Simulation summary

According to M11-L, monoclinic GaBP2 in Cm has a hole mass (harmonic mean over directions) of 0.333 m_e. According to AK13, orthorhombic LiSb3O4I2 in Amm2 has a hole mass (harmonic mean over directions) of 0.862 m_e.